Computed values

When HfO2 (P21/c) (baddeleyite structure, axes a < b < c, β = 100°, in shear on (110) along [00-1], other stresses relaxed) is calculated with RPBE (remark: not checked against measurements), the engineering shear strain γm corresponding to the stress maximum is 7.9 %. When one He atom in InGaZnO4 (amorphous) (at one supercell's bottleneck, ringed by 3 Ga, 1 Zn and 4 O atoms and centred 1.67 Å from the nearest atom of the empty host, with a closest He–O contact of 2.05 Å) is calculated with r²SCAN+rVV10 (remark: not checked against measurements; a learned potential made the glass), the permeation activation energy EP (maximum along the most favorable pathway through the glass, measured from the free gas) is 1.39 eV, the diffusion energy barrier ΔE_diff (top of the easiest pathway through the glass, with the lowest-energy site as zero) is 0.97 eV and the ΔZPE (permeation barrier) is 0.08 eV. We ran HSE on a substitutional carbon impurity at the aluminum site in zinc blende AlP (F-43m) (remark: a lower state may be missing; this method missed its lab check on levels) and found that its no-phonon line energy for hole trapping by the defect in charge state 0 is 1.77 eV, its Franck–Condon relaxation energy on hole trapping by the 0 charge state is 0.23 eV, its average phonon energy for hole capture in charge state 0 is 46 meV, its Huang–Rhys factor S (lower bound, hole capture, q = 0) is 5.1, its classical energy barrier for hole capture by multiphonon emission at charge 0 is 2.54 eV and its PL peak position for radiative hole capture by the 0 charge state is 1.54 eV. When a substitutional carbon impurity at the oxygen site in monoclinic Ga2O3 (charge +1, spin 1/2, on the O site with 3 Ga at a mean 1.87 Å, about Cs symmetry, nucleus: Ga with 5 O at 1.91 to 2.10 Å and 1 C at 2.27 Å, 2.27 Å from the atom with the most spin) is calculated with DD-PBE0 on HSE06 geometries (remark: this charge is never the stable one; the isotropic part lacks core polarization), the gallium-69 contact hyperfine constant is 220 MHz and the ⁶⁹Ga anisotropic hyperfine parameter b (A∥ = a + 2b) is 29.9 MHz.